First-principles data

r2SCAN molecular dynamics predicts that one impact of a neutral 4 eV Xe atom on bare Pt(111) (incident at 45° from the normal, on a line that passes 1.59 Å from Pt at the top and 1.69 Å from Pt at the top, slab at 0 K, depths below the host's highest atom, negative above it) (remark: one trajectory, not a mean) has a kinetic energy of the projectile (at 143.3 fs) of 2.13 eV, a kinetic energy of the projectile (at 173.3 fs) of 1.98 eV, a kinetic energy of the projectile (at 245.3 fs) of 2.39 eV, a kinetic energy of the projectile (at 281.3 fs) of 2.46 eV, a kinetic energy of the projectile (at 317.3 fs) of 2.46 eV and a kinetic energy of the projectile (at 389.3 fs) of 2.40 eV.